{"compound": "S vacancy decorated with 2 H atoms in the interfacial region of amorphous SiO₂ on monolayer MoS₂", "system": "located in the single layer of MoS₂, 1.5 Å off interface #1", "method": "TASK", "remark": "one site in one model; one charge is only metastable; includes a wider rearrangement of the stack; the same calculation in HSE06 missed its lab check", "Fermi level at the -1/-2 charge-state crossover, relative to the monolayer MoS₂ VBM [eV]": 2.31}
{"compound": "O at an interstitial site near the interface between the MoS₂ monolayer and its amorphous HfO₂ overlayer", "system": "0.0 Å into the monolayer MoS2 from interface 2, bonded to 1 Hf + 1 S at charge 0, bonded to 1 Hf + 1 S at charge -2", "method": "HSE06+D3(BJ)", "remark": "one site in one model; includes a wider rearrangement of the stack; not converged with the cell's size; this method missed its lab check", "Fermi level at the 0/-2 charge-state crossover, relative to the monolayer MoS₂ VBM [eV]": 1.99, "ε(0/-2) below the CBM of monolayer MoS₂ [eV]": 0.13, "thermodynamic transition level ε(0/-2) relative to the valence band maximum of amorphous HfO₂ [eV]": 2.90, "trap level (0/-2) below E_C of a-HfO₂ [eV]": 2.65}
{"compound": "H at an interstitial site near the interface between the MoS₂ monolayer and its amorphous Al₂O₃ overlayer", "system": "0.1 Å from interface 2 on the monolayer MoS₂ side, q = +1: bonded to 1 O, q = -1: bonded to 1 Al", "method": "HSE06+D3(BJ)", "remark": "one site in one model; one charge is only metastable; includes a wider rearrangement of the stack; not converged with the cell's size; this method missed its lab check", "Fermi level at the 0/-1 charge-state crossover, relative to the monolayer MoS₂ VBM [eV]": 3.00, "ε(0/-1) below the CBM of monolayer MoS₂ [eV]": -0.88, "thermodynamic transition level ε(0/-1) relative to the valence band maximum of amorphous Al₂O₃ [eV]": 4.12, "trap level (0/-1) below E_C of a-Al₂O₃ [eV]": 1.31}